Task: estimate the r²SCAN result for a vanadium-for-Si substitution in low quartz (SiO2) (charge state +1) (remark: such values missed their lab check; the frozen core may make Si's shifts 10 to 20% too large).
Answer: initial-state Si 2p binding-energy shift from the perfect crystal (mean over 4 atoms 3.2 Å from the defect's centre) 1.11 eV

Q: What does r²SCAN give for a B-for-C substitution complexed with an O-for-C substitution in 4H-SiC (4H polytype, -1 charge state, C site with 4 Si neighbors at 1.89 Å) (remark: such values missed their lab check; the frozen core may make Si's shifts 10 to 20% too large)?
A: The initial-state Si 2p binding-energy shift from the perfect crystal (one atom 1.6 Å from the defect's centre) is -1.11 eV, the initial-state Si 2p binding-energy shift from the perfect crystal (mean over 2 atoms 2.3 Å from the defect's centre) is 0.11 eV, the initial-state Si 2p binding-energy shift from the perfect crystal (mean over 2 atoms 2.4 Å from the defect's centre) is -1.03 eV, the initial-state Si 2p binding-energy shift from the perfect crystal (one atom 2.9 Å from the defect's centre) is -0.31 eV, the initial-state Si 2p binding-energy shift from the perfect crystal (one atom 3.2 Å from the defect's centre) is -0.30 eV and the initial-state Si 2p binding-energy shift from the perfect crystal (one atom 3.5 Å from the defect's centre) is -0.95 eV.

Task: estimate the r²SCAN result for a Ge-for-Si substitution complexed with a N vacancy in beta-Si3N4 (charge state -1, at the N site coordinated by 3 Si at 1.73–1.74 Å) (remark: such values missed their lab check; the frozen core may make Si's shifts 10 to 20% too large).
Answer: initial-state Si 2p binding-energy shift from the perfect crystal (one atom 2.0 Å from the defect's centre) -0.26 eV, initial-state Si 2p binding-energy shift from the perfect crystal (one atom 2.3 Å from the defect's centre) -0.95 eV, initial-state Si 2p binding-energy shift from the perfect crystal (one atom 3.0 Å from the defect's centre) -0.67 eV, initial-state Si 2p binding-energy shift from the perfect crystal (one atom 3.2 Å from the defect's centre) -0.62 eV and initial-state Si 2p binding-energy shift from the perfect crystal (one atom 3.8 Å from the defect's centre) -0.85 eV

Q: What does r²SCAN give for Pt on Si's site next to interstitial F in diamond cubic Si (space group Fd-3m) (charge -1) (remark: such values missed their lab check; one k-point can split like atoms by about 0.3 eV; the frozen core may make Si's shifts 10 to 20% too large)?
A: The initial-state Si 2p binding-energy shift from the perfect crystal (one atom 0.4 Å from the defect's centre) is -0.43 eV, the initial-state Si 2p binding-energy shift from the perfect crystal (one atom 2.0 Å from the defect's centre) is -0.93 eV, the initial-state Si 2p binding-energy shift from the perfect crystal (mean over 2 atoms 2.5 Å from the defect's centre) is -0.36 eV, the initial-state Si 2p binding-energy shift from the perfect crystal (one atom 3.5 Å from the defect's centre) is 0.54 eV, the initial-state Si 2p binding-energy shift from the perfect crystal (one atom 3.6 Å from the defect's centre) is -0.51 eV and the initial-state Si 2p binding-energy shift from the perfect crystal (one atom 3.7 Å from the defect's centre, the lower in value of 2 sorts there) is -0.59 eV.

Task: estimate the r²SCAN result for a H interstitial defect in zinc-blende Si0.5Ge0.5 (-1 charge state in the ordered alloy) (remark: such values missed their lab check; one k-point can split like atoms by about 0.3 eV; the frozen core may make Si's shifts 10 to 20% too large).
Answer: initial-state Si 2p binding-energy shift from the perfect crystal (one atom 1.6 Å from the defect's centre) -0.54 eV, initial-state Si 2p binding-energy shift from the perfect crystal (mean over 3 atoms 2.5 Å from the defect's centre) -0.31 eV and initial-state Si 2p binding-energy shift from the perfect crystal (mean over 4 atoms 4.5 Å from the defect's centre) -0.24 eV

Q: What does r²SCAN give for a F-for-O substitution complexed with a P-for-Si substitution in orthorhombic Si2N2O (space group Cmc2_1) (charge state -2) (remark: such values missed their lab check; the frozen core may make Si's shifts 10 to 20% too large)?
A: The initial-state Si 2p binding-energy shift from the perfect crystal (one atom 2.7 Å from the defect's centre, the lower in value of 2 sorts there) is -1.89 eV, the initial-state Si 2p binding-energy shift from the perfect crystal (one atom 2.7 Å from the defect's centre, the higher in value of 2 sorts there) is -1.40 eV, the initial-state Si 2p binding-energy shift from the perfect crystal (one atom 3.0 Å from the defect's centre) is -1.62 eV, the initial-state Si 2p binding-energy shift from the perfect crystal (one atom 3.1 Å from the defect's centre, the lower in value of 2 sorts there) is -2.31 eV, the initial-state Si 2p binding-energy shift from the perfect crystal (one atom 3.1 Å from the defect's centre, the higher in value of 2 sorts there) is -1.46 eV and the initial-state Si 2p binding-energy shift from the perfect crystal (one atom 3.2 Å from the defect's centre) is -2.22 eV.

Task: estimate the r²SCAN result for a vacancy of O next to a vacancy of O in ZrSiO4 (space group I41/amd) (charge 0) (remark: such values missed their lab check; the frozen core may make Si's shifts 10 to 20% too large).
Answer: initial-state Si 2p binding-energy shift from the perfect crystal (one atom 0.9 Å from the defect's centre) -0.76 eV and initial-state Si 2p binding-energy shift from the perfect crystal (mean over 2 atoms 4.7 Å from the defect's centre) 0.12 eV